Calculated properties

Sc2InSe (P63/mmc) was studied in PBEsol, where its density of states within about 0.4 eV of the Fermi level equals 0.587 states/eV per atom.

Within HSE06, SrMgIrO6 (P312) is found to have a density of states within about 0.4 eV of the Fermi level of 0.347 states/eV per atom.

Ba2PtInO6 (Fm-3m) was studied in r²SCAN, where its density of states within about 0.4 eV of the Fermi level equals 0.576 states/eV per atom.

Neutral V_In in Ni4AuIn (F-43m) (supercell size: 24 atoms) was studied in PBEsol (remark: not the ground state; doubtful), where its density of states within about 0.4 eV of the Fermi level equals 1.211 states/eV per atom.